Computed values

hybrid DFT (HSE06) gives a (100) slab of CuInS2 in Pnma, no. 62 (film 12.8 angstroms in thickness) an average nearest-neighbour interatomic distance of 2.283 Å, a distance between the top and bottom atomic planes of the slab of 12.22 Å and a minimum nearest-neighbour distance of 2.155 Å.

DFT (r2SCAN) gives a (110) slab of Hf3Zr2C2N3 in I4mm, no. 107 (film 9.1 angstroms in thickness) an average nearest-neighbour interatomic distance of 2.199 Å, a distance between the top and bottom atomic planes of the slab of 7.012 Å and a minimum nearest-neighbour distance of 2.080 Å.

DFT (PBEsol) predicts that a (100) film of ScHfSn (about 8 Å thick ({110} on the underlying tetragonal axes), with Lu for the outermost Sc) has an average nearest-neighbour interatomic distance of 2.972 Å, a thickness between the outermost atoms of 6.489 Å and a nearest-neighbour distance from a substitution site to the rest of the slab of 3.012 Å.

DFT (r2SCAN) gives a (11-20) slab of SrPtSb in P-6m2, no. 187 (film 11.3 angstroms in thickness) an average nearest-neighbour interatomic distance of 2.811 Å, a distance between the top and bottom atomic planes of the slab of 9.601 Å and a minimum nearest-neighbour distance of 2.553 Å.

hybrid DFT (HSE06) predicts that a (10-11) slab of Li6UO6 in R-3m, no. 166 (film 10.3 angstroms in thickness) has an average nearest-neighbour interatomic distance of 1.925 Å, a distance between the top and bottom atomic planes of the slab of 8.536 Å and a minimum nearest-neighbour distance of 1.876 Å.

hybrid DFT (HSE06) predicts that a (110) slab of AlSb in P4_2/mnm, no. 136 (film 13.3 angstroms in thickness) has an average nearest-neighbour interatomic distance of 2.641 Å, a distance between the top and bottom atomic planes of the slab of 10.96 Å and a minimum nearest-neighbour distance of 2.605 Å.

DFT (r2SCAN) predicts that a (10-11) slab of MgCu6Zn6 in P6/mmm, no. 191 (film 7.6 angstroms in thickness) has an average nearest-neighbour interatomic distance of 2.486 Å, a distance between the top and bottom atomic planes of the slab of 6.388 Å and a minimum nearest-neighbour distance of 2.385 Å.

r2SCAN+D3(BJ) predicts that a 2D form of InSbO3 in R-3, no. 148 (3L) has an average nearest-neighbour interatomic distance of 2.015 Å, a thickness between the outermost atoms of 17.61 Å and a mean interlayer d-spacing of 6.697 Å.

DFT (r2SCAN) predicts that a (100) slab of NbRh5 in Cmmm, no. 65 (film 7.7 angstroms in thickness) has an average nearest-neighbour interatomic distance of 2.618 Å, a distance between the top and bottom atomic planes of the slab of 5.662 Å and a minimum nearest-neighbour distance of 2.578 Å.

DFT (PBEsol) predicts that a (10-10) slab of GdPdSb in P6_3mc, no. 186 (film 11.8 angstroms in thickness) has an average nearest-neighbour interatomic distance of 2.765 Å, a distance between the top and bottom atomic planes of the slab of 10.60 Å and a minimum nearest-neighbour distance of 2.635 Å.

DFT (r2SCAN) gives a (11-20) slab of CrIr2Pd in R-3m, no. 166 (film 8.0 angstroms in thickness) an average nearest-neighbour interatomic distance of 2.478 Å, a distance between the top and bottom atomic planes of the slab of 6.933 Å and a minimum nearest-neighbour distance of 2.217 Å.

DFT (r2SCAN) predicts that the (110) surface of Ti2V2GaS8 in Imm2 (9.7 Å film) has an average nearest-neighbour interatomic distance of 2.308 Å, a distance between the top and bottom atomic planes of the slab of 7.802 Å and a minimum nearest-neighbour distance of 2.239 Å.

DFT (r2SCAN) gives a (11-20) slab of GaAl4N2As3 in R3m, no. 160 (film 3.7 angstroms in thickness) an average nearest-neighbour interatomic distance of 2.113 Å, a distance between the top and bottom atomic planes of the slab of 2.932 Å and a minimum nearest-neighbour distance of 1.797 Å.

hybrid DFT (HSE06) predicts that a (11-20) slab of CdS in R3m, no. 160 (film 4.1 angstroms in thickness) has an average nearest-neighbour interatomic distance of 2.459 Å, a distance between the top and bottom atomic planes of the slab of 2.454 Å and a minimum nearest-neighbour distance of 2.458 Å.

DFT (PBEsol) gives the (110) surface of HfCoNiIn in F-43m (8.7 Å film) an average nearest-neighbour interatomic distance of 2.557 Å, a distance between the top and bottom atomic planes of the slab of 6.975 Å and a minimum nearest-neighbour distance of 2.485 Å.

DFT (r2SCAN) predicts that a (001) slab of IrSiTe in P2_1/c, no. 14 (film 11.6 angstroms in thickness) has an average nearest-neighbour interatomic distance of 2.417 Å, a distance between the top and bottom atomic planes of the slab of 10.23 Å and a minimum nearest-neighbour distance of 2.275 Å.